Simulation summary

CsKAg2ZrS4 (No. 3)
functional: DFT-r2SCAN
mean electronic relative permittivity: 4.299
long-wavelength refractive index (mean over directions): 2.074